Simulation summary

We ran r2SCAN meta-GGA on europium platinum arsenide (EuPtAs) (I4₁md) and found that its Eu spin moment magnitude (with SOC) is 6.69 μB. We ran r2SCAN+rVV10 on NaLi2CeBi2 (P-3m1) and found that its Ce spin moment magnitude (with SOC) is 1.08 μB. When MnAg3Au6 (P-1) is calculated with r2SCAN meta-GGA, the Mn spin moment magnitude (with SOC) is 4.29 μB. When yttrium plutonium nitride (Y₂PuN₃) (C2/m) is calculated with r2SCAN meta-GGA, the Pu spin moment magnitude (with SOC) is 3.84 μB. When Rb2USb2Se6 (C2/m) is calculated with r2SCAN+rVV10, the U spin moment magnitude (with SOC) is 1.85 μB. We ran r2SCAN meta-GGA on intermetallic Fe₂RhSn (F4̄3m) and found that its Rh spin moment magnitude (with SOC) is 0.40 μB and its total spin magnetic moment with spin-orbit coupling is 5.68 μB per formula unit. When GdInTeSe (R3m) is calculated with r2SCAN+rVV10, the Gd spin moment magnitude (with SOC) is 6.98 μB. When UFeGeN (P4/nmm) is calculated with r2SCAN meta-GGA, the U spin moment magnitude (with SOC) is 1.02 μB, the Fe spin moment magnitude (with SOC) is 2.73 μB and the total spin magnetic moment with spin-orbit coupling is 3.74 μB per formula unit. When hafnium cobalt nickel silicide (HfCoNiSi₂) (I4̄m2) is calculated with r2SCAN meta-GGA, the Co spin moment magnitude (with SOC) is 0.92 μB and the Ni spin moment magnitude (with SOC) is 0.28 μB. When Sc2TaFe (Imm2) is calculated with r2SCAN meta-GGA, the Sc spin moment magnitude (with SOC) is 0.15 μB and the Fe spin moment magnitude (with SOC) is 1.36 μB. When barium iron osmium oxide (BaFeOsO₆) (P312) is calculated with r2SCAN+U, the Fe spin moment magnitude (with SOC) is 3.94 μB and the Os spin moment magnitude (with SOC) is 0.37 μB. We ran r2SCAN meta-GGA on tantalum vanadium boride (Ta₂VB₆) (P6/mmm) and found that its V spin moment magnitude (with SOC) is 1.09 μB and its total spin magnetic moment with spin-orbit coupling is 1.19 μB per formula unit. We ran r2SCAN meta-GGA on MgTi3Ir4 (R-3m) and found that its Ti spin moment magnitude (with SOC) is 0.14 μB, its Ir spin moment magnitude (with SOC) is 0.30 μB and its total spin magnetic moment with spin-orbit coupling is 1.64 μB per formula unit. We ran r2SCAN meta-GGA on Rb₃PuO₄(OH)₂·H₂O (P2₁/c) and found that its Pu spin moment magnitude (with SOC) is 0.91 μB and its total spin magnetic moment with spin-orbit coupling is 0.96 μB per formula unit. We ran r2SCAN meta-GGA on intermetallic RhPtZnIn (F4̄3m) and found that its Rh spin moment magnitude (with SOC) is 0.14 μB and its total spin magnetic moment with spin-orbit coupling is 0.19 μB per formula unit. When Cu6IrO8Br (Fm-3m) is calculated with r2SCAN meta-GGA, the Cu spin moment magnitude (with SOC) is 0.56 μB. When TaSeS (R3m) is calculated with r2SCAN+rVV10, the Ta spin moment magnitude (with SOC) is 0.28 μB and the total spin magnetic moment with spin-orbit coupling is 0.62 μB per formula unit. When SrMnHf2N4 (Cmcm) is calculated with r2SCAN meta-GGA, the Mn spin moment magnitude (with SOC) is 3.10 μB. When thallium uranium bromide (Tl₃UBr₆) (P2₁/c) is calculated with r2SCAN+U, the U spin moment magnitude (with SOC) is 2.67 μB and the total spin magnetic moment with spin-orbit coupling is 2.90 μB per formula unit. When sodium copper plutonium chloride (Na₂CuPuCl₈) (P1̄) is calculated with r2SCAN+rVV10, the Cu spin moment magnitude (with SOC) is 0.58 μB, the Pu spin moment magnitude (with SOC) is 3.67 μB and the total spin magnetic moment with spin-orbit coupling is 2.85 μB per formula unit. We ran r2SCAN meta-GGA on intermetallic VFe₄Pt₅ (P4/mmm) and found that its V spin moment magnitude (with SOC) is 0.00 μB, its Fe spin moment magnitude (with SOC) is 3.27 μB and its total spin magnetic moment with spin-orbit coupling is 0.00 μB per formula unit. When intermetallic Pd₃Pt₂Ag (P4/mmm) is calculated with r2SCAN meta-GGA, the Pd spin moment magnitude (with SOC) is 0.09 μB, the Pt spin moment magnitude (with SOC) is 0.13 μB and the total spin magnetic moment with spin-orbit coupling is 0.53 μB per formula unit. We ran r2SCAN meta-GGA on intermetallic Co₅Pt₄ (I4/mmm) and found that its Co spin moment magnitude (with SOC) is 2.13 μB, its Pt spin moment magnitude (with SOC) is 0.36 μB and its total spin magnetic moment with spin-orbit coupling is 11.42 μB per formula unit. We ran r2SCAN+U on Rb₃WI₂F₆ (C2/m) and found that its W spin moment magnitude (with SOC) is 0.41 μB and its total spin magnetic moment with spin-orbit coupling is 0.93 μB per formula unit.